{"compound": "Y5HfZn6", "space_group": "Immm", "method": "r²SCAN", "magnetization [T]": 0.031, "spin polarization ratio at the Fermi level [%]": 10}
{"compound": "TlGd(PO4)2", "space_group": "I-4m2", "method": "r²SCAN", "magnetization [T]": 0.56}
{"compound": "GdIrI6", "space_group": "C2", "method": "r²SCAN+rVV10", "magnetization [T]": 0.27}
{"compound": "YBi2MnO6", "space_group": "P1, no. 1", "method": "r²SCAN+U", "magnetization [T]": 0.32}